Calculated properties

Task: estimate the transition-state theory on optB88-vdW//r²SCAN+rVV10 (no better than guessing on published processes) result for the initial uptake of SiCl4 with no inhibitor on bare Si0.5Ge0.5(100), with buckled dimers (p(2×2)) versus amorphous SiO2 with 4.1 OH per nm² (precursor at 10 Pa) (remark: r2SCAN+rVV10 missed its lab check on sticking probabilities; first steps on ideal surfaces, not a film's selectivity; one patch of a glass that a learned potential made; the limits are for a further step that takes 1 s or no time; the reference surface relaxed to a lower form; the slab has a lower form; this approach missed its lab check on selectivity; uptake on bare SiGe is rough).
Answer: lower limit of log10 of the uptake rate on bare SiGe over that on SiO2 (500 °C) 3.8, lower limit of log10 of the uptake rate on bare SiGe over that on SiO2 (600 °C) 2.1, upper limit of log10 of the uptake rate on bare SiGe over that on SiO2 (500 °C) 5.0 and upper limit of log10 of the uptake rate on bare SiGe over that on SiO2 (600 °C) 4.7